Simulation summary

Crystal, Symmetry, System, Functional, Remark, Result
Ga at the Mo Σ3 (111) symmetric tilt GB with [11̄0] tilt axis (bcc), -, "on the Mo site under the strongest compression, 1 solute/0.69 nm²", r²SCAN, this method missed its lab check, energy change on moving the solute from a substitutional site in bulk Mo to the segregation site -0.60 eV
magnesium oxide (MgO), Fm3̄m, "boron-vacancy pair (BMg–VMg), q = -1, point group Cs", r²SCAN, -, mean B–O distance (defect B to 2 O neighbours) 1.387 Å; net spin magnetic moment 0 Bohr magnetons
(0001) surface of α-quartz (SiO₂) with 9.7 geminal silanol groups per nm², -, "surface O atom (bonded to H and Si, and to Si of the adsorbate; donating an H bond to O; 0.1 Å above the adsorbate-free surface's top heavy atom) beside intact adsorbed SiCl2, adsorbate coverage of 0.70 per nm²", HSE06 ΔSCF on r²SCAN+rVV10 geometries, "its lab check passed, but had no case like this", "O 1s binding energy (referenced to the vacuum level of the adsorbate-free surface, calibrated to one measured line) 539.14 eV; oxygen 1s core-electron binding energy shift (ΔCEBE) from the same level in the substrate 1.16 eV"
"β-Si₃N₄(101̄0) surface with NH₂ and NH densities of 4.5 and 4.5 per nm², after 0.8 HF per nm² were adsorbed", -, 1.32 nm² surface cell, r²SCAN+rVV10, from a provisional projection, "⟨ICOHP⟩ of intact Si–N back bonds, before modification, surface Si sites taking up 1 added F -8.15 eV; avg. ICOHP (Si–N back bonds, intact), after modification, surface Si bound to 1 added F -8.62 eV"
amorphous In-Zn-O with In:Zn = 1:2, -, "Zn atom (bonded to 5 O; to 4 O without the defect; 3.44 Å from the defect) at interstitial H (charge -1; as a hydroxyl; nearest metals Zn at 2.4 Å, In at 2.5 Å, Zn at 2.6 Å, In at 2.7 Å and Zn at 2.7 Å)", LAK on r²SCAN geometries, "such values missed their lab check; a learned potential made the glass; it may ionize in a larger cell; metals trap two of the electrons, and in HSE06 such forms are almost never as stable as charge +1", C_Q(⁶⁷Zn) 14.5 MHz
rutile-phase TiO₂ containing 2 Al in place of Ti and 1 vacant O site per 8 formula units, -, "(101) film held at 50% of the full epitaxial strain for an IrO₂ substrate, most favorable configuration found, space group P1, ideal rutile coordinate system", r²SCAN+rVV10, not checked against measurements; the film keeps a shear from its dopants' order; undoped rutile TiO2 comes out much too soft; includes local shifts around the defects, P_ion (formal charges) 12.3 μC cm⁻²
gas-phase oxidative addition Rh(hfac)(CO)2 + N2H4 → Rh(hfac)(NH2)2(CO)2, -, hfac: hexafluoroacetylacetonate, transition-state theory with Eckart tunneling on ωB97M-V//ωB97X-D3(BJ), this method missed its lab check on rates; spin-contaminated; may be far slower at low pressure, log10 of the bimolecular rate constant in cm³/(molecule·s) at 100 °C (high-pressure limit) -42.3; log10 of the bimolecular rate constant in cm³/(molecule·s) at 200 °C (high-pressure limit) -36.4; log10 of the bimolecular rate constant in cm³/(molecule·s) at 300 °C (high-pressure limit) -32.5; log10 of the bimolecular rate constant in cm³/(molecule·s) at 400 °C (high-pressure limit) -29.7
amorphous In-Ga-O with In:Ga = 2:1, -, "O atom (of a hydroxyl; neighbours In at 2.26 Å (which has 6 O), In at 2.32 Å (6 O); H at 0.973 Å; 0.97 Å from the defect) at interstitial H (charge +1; as a hydroxyl; nearest metals In at 2.5 Å, Ga at 2.6 Å, In at 2.6 Å, Ga at 2.8 Å and In at 2.8 Å), broadening of 1 eV, energy axis shifted so the ZnO peak matches experiment", r²SCAN with a full core hole, such values missed their lab check; a learned potential made the glass, "oxygen K-edge photoabsorption onset (defined by σ reaching 0.25 Mb) 533.02 eV; O K-edge XAS intensity-weighted average energy (IWAE, 528–548 eV) 538.82 eV; energy position of peak 1 of 2 in the O K-edge X-ray absorption near-edge structure 535.7 eV; E_peak (O K-edge XAS, 2nd of 2 peaks) 539.5 eV"
wurtzite beryllium oxide, P6₃mc, chromium interstitial (Crᵢ), r²SCAN, a lower state may be missing, "local magnetic moment on the Cr atom in charge state -3, within its PAW sphere 2.64 Bohr magnetons; local magnetic moment on the Cr atom in charge state -4, within its PAW sphere 1.58 Bohr magnetons"
TS for ligand exchange between RhH(CO)₄ and SiH₃N(CH₃)₂ in the gas phase giving Rh(N(CH₃)₂)(CO)₄ + SiH₄, -, singlet reaction channel, ωB97X-D3(BJ), -, modulus of the imaginary frequency ω‡ 163 1/cm; C–N bond length (additional bond between the reactants) 2.28 Å; Mayer bond order of the additional C–N bond between the two reactants 0.17; net Hirshfeld charge on the first reactant moiety 0.21 e
fluorinated wurtzite-phase ZnO(101̄0) carrying 11.9 F/nm², -, "surface Zn atom (bonded to 3 F and O, and to Cl of the adsorbate; 1.3 Å below the adsorbate-free surface's top heavy atom) beside intact adsorbed MoO2Cl2, adsorbate coverage of 0.75 per nm²", HSE06 ΔSCF on r²SCAN+rVV10 geometries, "its lab check passed, but had no case like this; the surface is metastable, as it has a lower form; partly dissociated, with a bond stretched by over 18%; at best metastable, as a reacted form is lower; a bond of the surface opens", zinc 2p3/2 core-electron binding energy shift (ΔCEBE) from the same level in the substrate 0.37 eV
4H hexagonal RbNbO3, -, "stress-free, space group C2221", r²SCAN+rVV10, not checked against measurements; the 4H hexagonal cell's phonons weren't tested, average bond length d_av of Rb 3.009 Å; effective coordination number of Rb 11.7; average bond length d_av of Nb 1.953 Å; effective coordination number of Nb 4.9
monoclinic hafnium oxide, -, "silicon-copper pair (Si_Hf–Cuᵢ), charge 0, spin 1/2, about C1 symmetry, nucleus: Cu with 5 O at 2.02 to 2.23 Å, 1 Si at 2.16 Å and 2 Hf at 2.71 to 2.81 Å, part of the defect and with the most spin", r²SCAN on HSE06 geometries, -, spin-up minus spin-down electron count in the atom's Voronoi cell 0.364 electrons
reaction Ir(EtCp)(cod)* → Ir(cod)* + (EtCp)* on Ir(100), -, "cod: 1,5-cyclooctadiene", harmonic transition-state theory on optB88-vdW//rev-vdW-DF2, the same calculation in rev-vdW-DF2 missed its lab check on barriers; DFT didn't follow the whole path, "log10 of the forward rate constant in s⁻¹ at 200 °C 10.8; log10 of the forward rate constant in s⁻¹ at 300 °C 11.1; log10 of the forward rate constant in s⁻¹ at 400 °C 11.4; log10 k_b (s⁻¹ per site, unit coverages) at 300 °C -23.4; reactive sticking coefficient at 300 °C (log10) 0.0"
reaction of the HF₂⁻ anion with Ti(OH)₃–OTi(OH)₃ (model compound for TiO₂) that cleaves the Ti–O linkage in water, -, "6 extra explicit H2O, [etchant] = 1 M, incoming ligand coordinates to the metal first", ωB97M-V/SMD//B3LYP-D4, "this method missed its lab check; a lower path may exist; the metal has fewer neighbors than in many solids, so may react far more easily than its film; the metal may hold too few waters; ωB97M-V's barriers on metals are below measured ones; forms with a further bridge, which can be much lower, were left out", "free energy of activation ΔG_act (25 °C, max. rise from reactants or any prior minimum) 33.1 kJ/mol; decadic logarithm of the Eyring–Polanyi rate per bond in s⁻¹ at 25 °C with etchant at 1 mol dm⁻³ 7.0"
bare AlN(101̄0) surface, -, "ordered monolayer of the alcohol C4H10O (R-OH → RO* + H*, R = butyl, H* on a surface anion), packing density 2.59 molecules/nm², 2 per supercell", rev-vdW-DF2, not checked against measurements, energy of reaction per attached molecule starting from the unfunctionalised substrate and the gas (negative if downhill) -3.47 eV; area-normalized reaction energy with respect to the uncoated substrate and the vapor (negative values favorable) -9.0 eV/nm²
dimerized Ge(100)-(2×1) slab with one Ge–OH and one Ge–H bond per dimer (all Ge–OH on the same side of the row), -, "band of the Ge-O stretch of OH bonded to Ge (4 modes per cell) at the reacting site before the step O-H* + HfCl4 → O-HfCl3* + HCl, cell area 1.3 nm²", r²SCAN+rVV10, not checked against measurements, infrared intensity per cell for polarization perpendicular to the surface 100 km/mol
gaseous MgCp2(OH2), -, name: aquabis(cyclopentadienyl)magnesium, binary-encounter-Bethe (BEB) theory on G0W0 levels//ωB97X-D3(BJ), this method missed its lab check, total electron ionization (EI) cross-section maximum 30.5 Å²
corundum (alumina), -, "hafnium-yttrium pair (HfAl–YAl), charge 0, spin 1/2, about C3 symmetry, nucleus: O with 3 Al at 1.84 to 1.98 Å and 1 Hf at 2.04 Å, 2.04 Å from the atom with the most spin, mean of 3 alike", DD-PBE0 on HSE06 geometries, "the sign means little, as η is near 1", quadrupolar coupling constant χ of oxygen-17 2.53 MHz
amorphous In-Ga-O with In:Ga = 1:5, -, "Ga atom (bonded to 4 O at 1.85 to 1.91 Å), sample 8, generated by quenching, no defect introduced", r²SCAN, such values missed their lab check; a learned potential made the glass, ⁷¹Ga quadrupole coupling constant (C_Q) 20.3 MHz; EFG asymmetry parameter η 0.53
gas-phase protolysis Ti(CH3)2Cp2 + HCl → Ti(CH3)2CpCl + CpH, -, -, PBE0-D3(BJ)//ωB97X-D3(BJ), the same calculation in ωB97M-V missed its lab check on transition metals' reaction enthalpies, enthalpy of reaction at 298 K -25.9 kJ/mol
monoclinic zirconia, P2₁/c, "carbon-gallium pair (CO–GaZr), charge +3, on the O site with 3 Zr at 2.05 to 2.16 Å, atom: C with 2 O at 1.28 Å and 1 Ga at 1.92 Å, part of the defect", PBEsol ΔSCF on r²SCAN geometries, "such values missed their lab check; less sure, as charge may have moved towards the hole", C 1s core-level binding energy shift relative to interstitial C in charge state +4 -2.91 eV
amorphous phase of In-Ga-Zn-O with 3:2:1 cation stoichiometry, -, "O atom (bonded to 1 Ga and 2 Zn; 3.19 Å from the defect) at interstitial H (charge -1; as a hydroxyl; nearest metals In at 2.4 Å, Zn at 2.4 Å, In at 2.5 Å, Ga at 2.6 Å and In at 3.1 Å)", r²SCAN, "not checked against measurements; a learned potential made the glass; metals trap two of the electrons, and in HSE06 such forms are almost never as stable as charge +1; without the cell's charged background, about 0.2 eV higher per unit of positive charge; with the core hole its sign may differ", initial-state oxygen 1s core-electron binding energy minus its mean value in the film without defects -0.17 eV; initial-state ΔBE(O 1s) vs. the same atom without the defect 0.11 eV
O vacancy with 2 N in place of 2 O beside it near the interface of orthorhombic Hf0.5Zr0.5O2(100) on amorphous SiO2, -, "at a depth of 0.7 Å in orthorhombic Hf₀.₅Zr₀.₅O₂, measured from interface 1", TASK, one site in one model; shallow levels aren't counted; involves a charge at which two N have bonded as N2 or its anion; the defect moves or rebonds away from this site; includes a wider rearrangement of the stack; its depth differs with its charge, thermodynamically stable charge state at E_F = E_VBM of orthorhombic Hf₀.₅Zr₀.₅O₂ 6 e; most stable charge state for E_F at the conduction band minimum of orthorhombic Hf₀.₅Zr₀.₅O₂ 0.00 e